| Formula | System | Method | Remark | Thermodynamic energy threshold E_thr at 0 K [eV] |
|---|---|---|---|---|
| gas-phase dissociative ionization e⁻ + AlBr3(NCMe) → AlBr3⁺ + MeCN + 2 e⁻ | NCMe: acetonitrile | CCSD(T)//ωB97X-D3(BJ) | not checked against measurements | 11.73 |
| gas-phase dissociative electron attachment e⁻ + PCl2(SMe) → PCl(SMe)⁻ + Cl | - | r2SCAN-D4//ωB97X-D3(BJ) | not checked against measurements | 1.59 |
| gas-phase dissociative electron attachment e⁻ + GaMe2Ph → GaMePh⁻ + CH3 | - | B2GP-PLYP-D3(BJ)//ωB97X-D3(BJ) | not checked against measurements | 2.01 |
| the gas-phase dissociative electron attachment e⁻ + AsH2Et → AsH2 + C2H5⁻ | - | ωB97M-V//ωB97X-D3(BJ) | not checked against measurements | 2.79 |
| gas-phase dissociative ionization e⁻ + GaMe(SiMe3) → GaMe⁺ + SiMe3 + 2 e⁻ | - | ωB97M-V//ωB97X-D3(BJ) | not checked against measurements | 9.04 |
| the gas-phase dissociative ionization e⁻ + RhCl(PF3) → Rh(PF3) + Cl⁺ + 2 e⁻ | - | B2GP-PLYP-D3(BJ)//ωB97X-D3(BJ) | not checked against measurements; a ground state's spin is unsure | 15.90 |
| SeF₃⁻ formation by electron attachment to gas-phase SeF₄ with loss of a neutral fluorine atom | - | ωB97M-V//ωB97X-D3(BJ) | not checked against measurements | 0.67 |
| NiF⁺ + OH⁻ channel in the electron-impact ion-pair dissociation of gas-phase NiF(OH) | - | PBE0-D3(BJ)//ωB97X-D3(BJ) | not checked against measurements | 11.68 |
| O⁻ + SiCl(OH)⁺ ion-pair channel of gas-phase SiOCl(OH) under electron impact | - | ωB97M-V//ωB97X-D3(BJ) | not checked against measurements | 13.39 |
| the gas-phase dissociative electron attachment e⁻ + SnClBr3 → SnBr3⁻ + Cl | - | r2SCAN-D4//ωB97X-D3(BJ) | not checked against measurements | -0.51 |
| the gas-phase dissociative ionization e⁻ + SiH2(OMe)2 → SiH2(OMe) + OCH3⁺ (rearranged) + 2 e⁻ | - | r2SCAN-D4//ωB97X-D3(BJ) | not checked against measurements | 12.12 |
| e + CF₃CH₂OH → H + CF₃CHOH+ + 2e (dissociative ionization, gas phase) | parent molecule: 2,2,2-trifluoroethanol | PBE0-D3(BJ)//ωB97X-D3(BJ) | - | 12.18 |
| O⁻ + InBr⁺ ion-pair channel of gas-phase InOBr under electron impact | - | CCSD(T)//ωB97X-D3(BJ) | not checked against measurements | 10.16 |
| gas-phase dissociative ionization e⁻ + SnMe3(CF3) → SnMe3⁺ + CF3 + 2 e⁻ | - | r2SCAN-D4//ωB97X-D3(BJ) | not checked against measurements | 9.19 |
| O⁻ + IrO(OH)₂⁺ ion-pair channel of gas-phase IrO₂(OH)₂ under electron impact | - | PBE0-D3(BJ)//ωB97X-D3(BJ) | not checked against measurements | 11.06 |
| gas-phase dissociative ionization e⁻ + HfCl4(NHMe2) → HfCl3(NHMe2) + Cl⁺ + 2 e⁻ | - | r2SCAN-D4//ωB97X-D3(BJ) | not checked against measurements | 18.14 |
| PF₂⁻ formation by electron attachment to gas-phase PF₂Br with loss of a neutral bromine atom | - | PBE0-D3(BJ)//ωB97X-D3(BJ) | not checked against measurements | 2.34 |
| the gas-phase ion-pair formation e⁻ + SiMe3(iPr) → SiMe3⁻ + iPr⁺ + e⁻ | - | r2SCAN-D4//ωB97X-D3(BJ) | not checked against measurements | 9.96 |
| GeF₃(OH₂) + F⁻ channel of DEA to gaseous GeF₄(OH₂) | - | ωB97M-V//ωB97X-D3(BJ) | not checked against measurements | 1.80 |
| e + CFI₂ → I + CFI+ + 2e (dissociative ionization, gas phase) | - | CCSD(T)//ωB97X-D3(BJ) | not checked against measurements | 10.66 |
| the gas-phase dissociative ionization e⁻ + SeH(NEtMe) → SeH⁺ + NEtMe + 2 e⁻ | - | B2GP-PLYP-D3(BJ)//ωB97X-D3(BJ) | not checked against measurements | 11.70 |
| CHF₂⁺ + CH₂⁻ channel in the electron-impact ion-pair dissociation of gas-phase CHF₂CH₂ | parent molecule: 2,2-difluoroethyl radical | r2SCAN-D4//ωB97X-D3(BJ) | not checked against measurements | 12.45 |
| gas-phase DEA channel BH₂(NH₃) + e⁻ → BH(NH₃)⁻ (as loosely bound fragments) + H | - | PBE0-D3(BJ)//ωB97X-D3(BJ) | not checked against measurements | 4.44 |
| the gas-phase dissociative ionization e⁻ + SiBr(NMe2) → SiBr⁺ + NMe2 + 2 e⁻ | - | PBE0-D3(BJ)//ωB97X-D3(BJ) | not checked against measurements | 11.24 |
| gas-phase ion-pair formation e⁻ + BMe(NEt2) → B(NEt2)⁺ + CH3⁻ + e⁻ | - | PBE0-D3(BJ)//ωB97X-D3(BJ) | not checked against measurements | 10.84 |
| e + CoOF₂ → O + CoF₂+ + 2e (dissociative ionization, gas phase) | - | CCSD(T)//ωB97X-D3(BJ) | not checked against measurements; some of this molecule's thresholds have a large triples correction | 13.20 |
| gas-phase DEA channel AlCl₃(PH₃) + e⁻ → AlCl₂(PH₃)⁻ (as loosely bound fragments) + Cl | - | PBE0-D3(BJ)//ωB97X-D3(BJ) | not checked against measurements | 3.28 |
| Cl⁻ + Ge(SiCl₃)Cl₂⁺ ion-pair channel of gas-phase Ge(SiCl₃)Cl₃ under electron impact | - | r2SCAN-D4//ωB97X-D3(BJ) | not checked against measurements | 7.99 |
| gas-phase dissociative ionization e⁻ + AlCl(SMe) → Al(SMe) + Cl⁺ + 2 e⁻ | - | CCSD(T)//ωB97X-D3(BJ) | not checked against measurements | 16.20 |
| the gas-phase ion-pair formation e⁻ + AlMe2(iBu) → AlMe(iBu)⁺ + CH3⁻ + e⁻ | - | ωB97M-V//ωB97X-D3(BJ) | not checked against measurements | 9.21 |
| gas-phase dissociative ionization e⁻ + PH2(SMe) → PH(SMe)⁺ + H + 2 e⁻ | - | B2GP-PLYP-D3(BJ)//ωB97X-D3(BJ) | not checked against measurements | 10.64 |
| gas-phase electron-impact dissociative ionization e + Mo(C₂H₄)(CO)₅ → Mo(CO)₅⁺ + C₂H₄ + 2e | - | PBE0-D3(BJ)//ωB97X-D3(BJ) | not checked against measurements | 9.49 |